{"compound": "half-Heusler BiCoZr", "method": "DSH+SOC", "calculated band gap [eV]": 0.83}
{"compound": "trigonal Li2N2Ti", "space_group": "No. 164", "method": "DFT (r2SCAN)", "calculated band gap [eV]": 1.21}
{"compound": "Pd2Ni4AgAuSn4", "space_group": "Immm", "method": "hybrid DFT (HSE06)", "calculated band gap [eV]": 0.00}
{"compound": "CrAs2", "space_group": "P63/mmc", "method": "PBEsol+DMFT", "calculated band gap [eV]": 0.00}
{"compound": "tetragonal AgHf2Pd3", "space_group": "No. 99", "method": "DFT (LDA)", "calculated band gap [eV]": 0.00}
{"compound": "In2GaAsSb2", "space_group": "P-4m2", "system": "at 2 GPa", "method": "hybrid DFT (HSE06)", "calculated band gap [eV]": 0.41}
{"compound": "orthorhombic AlAs3Ga3Sb", "space_group": "No. 38", "method": "r2SCANh", "calculated band gap [eV]": 0.74}
{"compound": "cubic AuCuEr2", "space_group": "No. 225", "method": "hybrid DFT (HSE06)", "calculated band gap [eV]": 0.00}